rutile GeO₂, palladium incorporated on the germanium sublattice, charge-state-specific ground-state geometry / HSE06 (remark: not checked against measurements) / relaxation volume ΔV_rel of the 0 charge state: 3.4 Å^3 / slope of the defect formation energy versus biaxial strain in the (001) plane (tensile positive) for charge state 0: -29 meV/% / strain derivative of the defect formation energy under uniaxial tension along [100], charge state 0: -8 meV/%